Relaxed structures from a DFT study of the gas-phase addition MoO2(acac)2 + Si2H6 → MoO(SiH3O)(SiH3)(acac)2; acac: acetylacetonate

They can include metastable forms and fragments. Learned potentials proposed many of the starting structures.

A free molecule (10 C, 20 H, 1 Mo, 6 O and 2 Si atoms, singlet), relaxed in ωB97X-D3(BJ):
39
pbc="F F F"
Mo 0.763 0.247 0.435
C -0.668 3.875 -1.646
H 0.282 4.429 -1.699
H -0.792 3.337 -2.597
H -1.499 4.579 -1.508
C -0.578 2.866 -0.531
O 0.36 2.029 -0.628
C -1.492 2.914 0.546
H -2.273 3.673 0.534
C -1.386 2.09 1.657
C -2.319 2.245 2.826
H -3.046 3.053 2.676
H -2.85 1.293 2.982
H -1.727 2.442 3.732
O -0.515 1.151 1.81
C 2.081 -1.907 -3.195
H 2.101 -2.955 -3.519
H 1.405 -1.332 -3.844
H 3.086 -1.469 -3.291
C 1.621 -1.755 -1.769
O 1.597 -0.575 -1.326
C 1.274 -2.895 -1.009
H 1.321 -3.874 -1.485
C 0.956 -2.83 0.339
C 0.69 -4.08 1.133
H 1.397 -4.125 1.975
H 0.783 -4.988 0.524
H -0.323 -4.019 1.558
O 0.863 -1.746 1.033
O 2.285 0.914 0.64
O -0.919 -0.314 -0.456
Si -1.735 -0.33 -1.848
H -3.054 -0.999 -1.67
H -1.004 -1.065 -2.923
H -1.999 1.046 -2.364
Si 1.244 -0.179 2.878
H 2.484 -0.987 2.981
H 0.106 -0.885 3.505
H 1.482 1.125 3.545
